Simulation summary

r2SCAN predicts that tetragonal K<sub>3</sub>InBr<sub>4</sub> [I4/mmm, tetragonal] has a r²SCAN energy gap without spin-orbit interaction of 2.61 eV.
r2SCAN predicts that LaCoSn2 [Pnma] has an EFG tensor eigenvalue V<sub>zz</sub> for La of 3.06 ×10²¹ V/m², an EFG asymmetry parameter η at the La site of 0.81, a magnitude of the La quadrupole coupling constant of 15.3 MHz, a position of the highest-frequency peak in the lanthanum NQR spectrum of 3.04 MHz, an EFG tensor eigenvalue V<sub>zz</sub> for Co of 2.64 ×10²¹ V/m² and an EFG asymmetry parameter η at the Co site of 0.36.